{"formula": "hexagonal PuIr3B2", "sg": "P6/mmm, No. 191", "xc": "r2SCAN", "density of states N(E) averaged over approximately E_F ± 0.4 eV [states/eV per atom]": 0.530, "electron spin polarization in an energy window around E_F [%]": 67.17, "maximum site-projected spin moment [Bohr magnetons]": 5.301}
{"formula": "Hf3Se2", "case": "neutral Hf vacancy (8-fold site) in a sheet, 20-atom cell, Hf-rich", "xc": "MACE-MPA-0 (machine-learned potential)", "energy of formation [eV]": 1.82}
{"formula": "Sc6Al2N", "sg": "Fm-3m", "xc": "PET-OMAD-S (machine-learned potential)", "shear modulus (VRH average) [GPa]": 53.97, "VRH Young's modulus [GPa]": 131.5, "stiffness matrix element C11 [GPa]": 131.7, "stiffness matrix element C12 [GPa]": 50.91, "stiffness matrix element C44 [GPa]": 65.55, "Poisson's ratio ν_H in the Hill approximation": 0.218}
{"formula": "tetragonal Rb2PdI2Br4", "sg": "I4/mmm, No. 139", "case": "neutral vacancy on the Rb sublattice, 36-atom supercell, referenced to the pure elements", "xc": "r2SCAN", "energy of formation [eV]": 4.37}
{"formula": "monoclinic ordered IrAsTe0.5Se0.5", "sg": "P21, No. 4", "xc": "SCAN0", "median ħω of optical transitions [eV]": 5.577}
{"formula": "hexagonal HfO", "sg": "P-62m, No. 189", "xc": "r2SCAN", "unit cell dimension a [Å]": 5.209, "lattice parameter c [Å]": 3.176, "density ρ [g/cm³]": 12.98, "mean NN distance [Å]": 2.161, "mean nearest-neighbour (NN) distance of hafnium for a coordination number of 3 [Å]": 2.200}
{"formula": "tetragonal Au2CuSnTe4", "sg": "I-42m, No. 121", "case": "neutral Au antisite on the Sn site, 32-atom supercell, referenced to the pure elements", "xc": "MACE-MPA-0 (machine-learned potential)", "energy of formation [eV]": 0.85}
{"formula": "monoclinic ordered Na0.25Li0.75N3", "sg": "C2/m, No. 12", "xc": "BLYP+D3", "hole conductivity effective mass (directional harmonic mean) [m₀]": 2.109}
{"formula": "MoAs2", "sg": "Cmc21", "case": "(100) surface, 9.7 Å film", "xc": "MS1", "remark": "doubtful: it includes the strain energy of another functional's geometry", "E_surf [J/m^2]": 1.90}
{"formula": "rhombohedral FeGa", "sg": "R-3m, No. 166", "case": "Si incorporated on the Ga sublattice (site 1 of 3), 1 out of 13", "xc": "PBEsol+DMFT", "largest lasting magnetic moment of any d shell in the paramagnetic regime [Bohr magnetons]": 1.504, "largest unscreened (instantaneous) d-shell local moment [Bohr magnetons]": 2.178}
{"formula": "orthorhombic ordered Zr0.5Ti0.5AsTe", "sg": "Imm2, No. 44", "case": "neutral As antisite on the Ti site, 30 atoms/cell", "xc": "r2SCAN", "density of states N(E) averaged over approximately E_F ± 0.4 eV [states/eV per atom]": 0.311}
{"formula": "MnCo2Ga3", "sg": "P4/mmm", "case": "neutral Mn vacancy, 24-atom cell", "xc": "r2SCAN", "remark": "doubtful", "average displacement of first-nearest-neighbor atoms away from the defect site [Å]": -0.026, "greatest distance moved by any host atom [Å]": 0.043}
{"formula": "tetragonal VCo2Ga3(110)", "sg": "P4/mmm, No. 123", "case": "7.9 Å thick", "xc": "LDA", "density of states N(E) averaged over approximately E_F ± 0.2 eV [states/eV per atom]": 0.818}
{"formula": "orthorhombic PdTe4", "sg": "Pmna, No. 53", "case": "Se incorporated on the Te sublattice (4-fold site), 1 out of 32", "xc": "LDA", "remark": "doubtful: it includes the strain energy of another functional's geometry", "energy of substitution [eV]": 0.07}
{"formula": "hexagonal ScIr3B2", "sg": "P6/mmm, No. 191", "case": "Mg incorporated on the Sc sublattice, with 11.1% magnesium", "xc": "r2SCAN-L", "remark": "doubtful: the cells may differ in a second way, such as a distortion that only some of them made, so their differences needn't come from the stated change", "density of states N(E) averaged over approximately E_F ± 0.4 eV [states/eV per atom]": 0.342}
{"formula": "Co2Si3", "case": "slab cut parallel to the (0001) plane, thickness of about 9 Å, with substitution of the outermost Si by Ge", "xc": "PBEsol", "mean NN distance [Å]": 2.308, "vertical distance between the top and bottom atoms [Å]": 8.263, "shortest interatomic distance between a substituted site and the remainder of the film [Å]": 2.480}